1. zincblende boron nitride, complex formed by substitutional Mg on the B site and substitutional C on the N site, q = -1, C3v: HSE06 at r2SCAN's lattice mean separation of the defect's carbon atom from 3 neighbouring boron atoms 1.533 angstrom